Calculations on cleavage fracture on (101̄0) planes in B₂Ti in P6/mmm (AlB₂ prototype, cleavage through the 0.87 Å interlayer gap, complementary B and Ti terminations) with r²SCAN (remark: r2SCAN probably overstates the clean faces' magnetism) yield a rigid separation energy (at a rigid opening of 0.15 Å) of 0.319 J/m², a rigid separation energy (at a rigid opening of 0.3 Å) of 1.067 J/m², a rigid separation energy (at a rigid opening of 0.45 Å) of 2.016 J/m², a rigid separation energy (at a rigid opening of 0.53 Å) of 2.553 J/m², a rigid separation energy (at a rigid opening of 0.6 Å) of 3.024 J/m² and a rigid separation energy (at a rigid opening of 0.8 Å) of 4.308 J/m².
With r²SCAN, we obtain for cleavage fracture on (101̄0) planes in O₂Si in P3₁21 (α-quartz, cleavage plane in a 0.61 Å gap between layers, leaving one Si-terminated and one O-terminated face) a rigid separation energy (at a rigid opening of 0.15 Å) of 0.188 J/m², a rigid separation energy (at a rigid opening of 0.3 Å) of 0.683 J/m², a rigid separation energy (at a rigid opening of 0.45 Å) of 1.381 J/m², a rigid separation energy (at a rigid opening of 0.6 Å) of 2.198 J/m², a rigid separation energy (at a rigid opening of 0.72 Å) of 2.889 J/m² and a rigid separation energy (at a rigid opening of 0.8 Å) of 3.351 J/m².